Computed values

crystal & symmetry & case & functional & remark & result \\
\hline
isolated neutral As–Tl diatomic system & - & lowest electronic state found, head-on collision, by centre-of-mass energy & scalar-relativistic PBE0 & not checked against measurements; lacks spin-orbit coupling, which matters here & distance of closest approach (at 1 eV) 2.024 Å; distance of closest approach (at 3 eV) 1.892 Å; distance of closest approach (at 10 eV) 1.673 Å; distance of closest approach (at 30 eV) 1.440 Å; distance of closest approach (at 100 eV) 1.172 Å \\
t-ZrO2 (110) slab in vacuum (P42/nmc, 6 cation layers) & - & indexed on a 3.6 × 3.6 × 5.2 Å cell, with 2 NH3 taken up on each face per 26 Å² cell & r²SCAN+rVV10 & not checked against measurements; it may have no barrier to the lower form; only metastable & mean bond length in cation layer 1 (counted from the surface, mean of both faces) 2.161 Å; mean bond length in cation layer 2 (counted from the surface, mean of both faces) 2.139 Å; mean bond length in cation layer 3 (counted from the surface, mean of both faces) 2.156 Å \\
amorphous InGaZnO4 surface with 6.9 OH groups per square nanometer & - & reaction O-H* + BCl3 → O-BCl2* + HCl (first ligand exchange), 1.16 nm² cell & RPBE//r²SCAN+rVV10 & not checked against measurements; one patch of a glass that a learned potential made & reaction energy (from the separated reactants to the separated products, at the best site found) -0.64 eV \\
rutile germanium dioxide & P42/mnm, tetragonal & As_i defect & HSE06 & a lower state may be missing; the guest may have taken a host atom's site; an unsure finite-size correction; the host's gap may be too narrow; this method missed its lab check & transition level above valence band (+5/+3) 1.81 eV; transition level below conduction band (+5/+3) 1.99 eV \\